Simulation summary

amorphous indium-zinc oxide (2:1 In:Zn), In atom (bonded to 5 O at 2.05 to 2.20 Å), pristine structure from quench run 2 | HSE06 on r2SCAN geometries (remark: such values missed their lab check, which had only other elements; a learned potential made the glass) | ¹¹⁵In quadrupolar coupling constant C_Q 332 MHz
amorphous indium-zinc oxide (1:3 In:Zn), In atom (bonded to 6 O; 3.25 Å from the defect) at interstitial H (charge +1; as a hydroxyl; nearest metals Zn at 2.4 Å, Zn at 2.5 Å, Zn at 2.5 Å, Zn at 2.5 Å and In at 2.6 Å) | r²SCAN (remark: such values missed their lab check, which had only other elements; a learned potential made the glass) | ¹¹⁵In quadrupolar coupling constant C_Q -242 MHz | asymmetry η_Q of the quadrupole coupling tensor 0.21